According to PBEsol, germanium substituting for arsenic (GeAs) (next to 1 Al and 3 Ga) in Ga₅AlN₃As₃ in P31m, no. 157 (1 in 9) has an average DOS within approximately ±0.4 eV of the Fermi level of 0.168 states/eV per atom.

At the M11-L level, Sc₃HfZr₂Ir₆ in Cmmm, no. 65 shows an average DOS within approximately ±0.4 eV of the Fermi level of 0.479 states/eV per atom.

At the BEEF-vdW level, YZr₂Ga₉ in P4/mmm, no. 123 (remark: doubtful) shows an average DOS within approximately ±0.4 eV of the Fermi level of 0.387 states/eV per atom.

At the OFR2 level, NiAl₄ in I4/mmm, no. 139 (remark: doubtful) shows an average DOS within approximately ±0.4 eV of the Fermi level of 0.384 states/eV per atom.